Formula, Space group, System, Functional, Remark, Result
Lu2Si2O7, Fd-3m, "(110) surface, against: GaAs", "band alignment (HSE06, as a correction to r2SCAN)", -, barrier height for electron injection from GaAs (HSE06) 3.83 eV; HSE06 hole injection barrier from GaAs 1.80 eV; minimum carrier injection barrier from GaAs at the lowest-energy surface in HSE06 1.80 eV
HfLa2NiO6 (010), #14, against: GaAs, "band alignment (HSE06, as a correction to r2SCAN+U)", about 1.1 eV more on a face of like energy, barrier height for electron injection from GaAs (HSE06) 2.93 eV
AlO3Y (001), #15, -, "band alignment (HSE06, as a correction to r2SCAN)", -, barrier height for electron injection from GaAs (HSE06) 3.16 eV; HSE06 hole injection barrier from GaAs 2.55 eV; minimum carrier injection barrier from GaAs at the lowest-energy surface in HSE06 2.55 eV
double perovskite GeLa2MgO6 (11-20), -, against: GaAs, "band alignment (HSE06, as a correction to r2SCAN)", -, barrier height for electron injection from GaAs (HSE06) 2.67 eV; HSE06 hole injection barrier from GaAs 2.09 eV; minimum carrier injection barrier from GaAs at the lowest-energy surface in HSE06 2.09 eV
perovskite GaO3Y (010), #62, against: GaAs, "band alignment (HSE06, as a correction to r2SCAN)", about 0.8 eV more on a face of like energy, barrier height for electron injection from GaAs (HSE06) 1.97 eV
orthorhombic Gd2O5Ti (210), -, against: GaAs, "band alignment (HSE06, as a correction to r2SCAN)", -, barrier height for electron injection from GaAs (HSE06) 1.96 eV; HSE06 hole injection barrier from GaAs 1.90 eV; minimum carrier injection barrier from GaAs at the lowest-energy surface in HSE06 1.90 eV